| Crystal | Space group | Method | Result |
|---|---|---|---|
| K3Ca2NpSe6 | C2/m | r2SCAN+rVV10 | electron density of states mass 6.4 m_e; effective density of conduction states at 300 K 4.1e+20 per cm³; distance to the next conduction band of its spin 0.01 eV; hole mass 5.6 m_e; hole density of states mass 7.6 m_e; effective density of valence states at 300 K 5.3e+20 per cm³ |
| Mn2Si(P2O7)2 | C2/c | r2SCAN+U | electron density of states mass 0.51 m_e; effective density of conduction states at 300 K 9.1e+18 per cm³; distance to the next conduction band of its spin 0.60 eV; hole mass 17 m_e; hole density of states mass 11 m_e; effective density of valence states at 300 K 9e+20 per cm³ |
| C30H22Cl2CuN2O12 | P-1 | r2SCAN+rVV10 | electron density of states mass 14 m_e; effective density of conduction states at 300 K 1.3e+21 per cm³; distance to the next conduction band of its spin 0.28 eV; distance to the conduction bottom of the other spin 0.27 eV; hole density of states mass 13 m_e; effective density of valence states at 300 K 1.2e+21 per cm³ |
| CsTlGeBr4 | I4mm | r2SCAN+rVV10 | electron density of states mass 0.91 m_e; effective density of conduction states at 300 K 2.2e+19 per cm³; distance to the next conduction band 0.00 eV; hole mass 0.15 m_e; hole density of states mass 0.55 m_e; effective density of valence states at 300 K 1e+19 per cm³ |
| Cd3AsI2Cl | Pm | r2SCAN+rVV10 | electron density of states mass 0.17 m_e; effective density of conduction states at 300 K 1.8e+18 per cm³; distance to the next conduction band 1.02 eV; hole mass 0.43 m_e; hole density of states mass 0.94 m_e; effective density of valence states at 300 K 2.3e+19 per cm³ |
| Rb3K3ZnF8 | R-3m | DFT-r2SCAN | electron density of states mass 0.61 m_e; effective density of conduction states at 300 K 1.2e+19 per cm³; distance to the next conduction band 2.58 eV; hole density of states mass 43 m_e; effective density of valence states at 300 K 7e+21 per cm³; distance to the next valence band 0.00 eV |
| Sr5Ru4O15 | P-3c1 | DFT-r2SCAN | electron density of states mass 11 m_e; effective density of conduction states at 300 K 9.8e+20 per cm³; distance to the next conduction band of its spin 0.00 eV; hole mass 4.5 m_e; hole density of states mass 8.0 m_e; effective density of valence states at 300 K 5.7e+20 per cm³ |
| C7H2Ag2O6 | C2/c | r2SCAN+rVV10 | electron density of states mass 13 m_e; effective density of conduction states at 300 K 1.2e+21 per cm³; distance to the next conduction band 0.00 eV; hole mass 2.8 m_e; hole density of states mass 2.7 m_e; effective density of valence states at 300 K 1.1e+20 per cm³ |
| CsBiSeS | R3m | r2SCAN+rVV10 | electron density of states mass 0.33 m_e; effective density of conduction states at 300 K 4.7e+18 per cm³; distance to the next conduction band 1.32 eV; hole mass 1.0 m_e; hole density of states mass 5.2 m_e; effective density of valence states at 300 K 3e+20 per cm³ |
| Li2ThBr6 | P-31m | r2SCAN+rVV10 | electron density of states mass 17 m_e; effective density of conduction states at 300 K 1.7e+21 per cm³; distance to the next conduction band 0.07 eV; hole mass 2.7 m_e; hole density of states mass 5.0 m_e; effective density of valence states at 300 K 2.8e+20 per cm³ |
| C6H9NO7S | P-1 | r2SCAN+rVV10 | electron density of states mass 11 m_e; effective density of conduction states at 300 K 8.6e+20 per cm³; distance to the next conduction band 0.05 eV; hole mass 11 m_e; hole density of states mass 10 m_e; effective density of valence states at 300 K 7.9e+20 per cm³ |
| ordered Sr0.5Ca0.5O | P4/mmm | DFT-r2SCAN | electron density of states mass 1.2 m_e; effective density of conduction states at 300 K 3.4e+19 per cm³; distance to the next conduction band 0.00 eV; hole mass 1.3 m_e; hole density of states mass 3.9 m_e; effective density of valence states at 300 K 1.9e+20 per cm³ |
| Na2TlNbS4 | Fmm2 | r2SCAN+rVV10 | electron density of states mass 1.6 m_e; effective density of conduction states at 300 K 4.9e+19 per cm³; distance to the next conduction band 0.35 eV; hole mass 0.79 m_e; hole density of states mass 4.0 m_e; effective density of valence states at 300 K 2e+20 per cm³ |
| MnC6O6N2H6S2F6 | P-1 | r2SCAN+U+rVV10 | electron density of states mass 5.2 m_e; effective density of conduction states at 300 K 3e+20 per cm³; distance to the next conduction band of its spin 0.02 eV; distance to the conduction bottom of the other spin 0.50 eV; hole mass 5.6 m_e; hole density of states mass 7.8 m_e |
| C18H14BrN | P1 | r2SCAN+rVV10 | electron density of states mass 9.7 m_e; effective density of conduction states at 300 K 7.6e+20 per cm³; distance to the next conduction band 0.01 eV; hole mass 8.7 m_e; hole density of states mass 8.9 m_e; effective density of valence states at 300 K 6.6e+20 per cm³ |
| RbAcSe2 | R-3m | r2SCAN+rVV10 | electron density of states mass 1.3 m_e; effective density of conduction states at 300 K 3.9e+19 per cm³; distance to the next conduction band 2.07 eV; hole mass 1.6 m_e; hole density of states mass 2.8 m_e; effective density of valence states at 300 K 1.2e+20 per cm³ |